Simulation summary

PBEsol run on LiTiV2O6 (space group Cm), -2.4% biaxial strain in the (100) plane, other dimensions held finished: maximum local spin moment = 1.357 μB, E_strained − E_unstrained = 6.140 meV atom⁻¹, ⟨σ∥⟩ (tension positive) = -4.632 GPa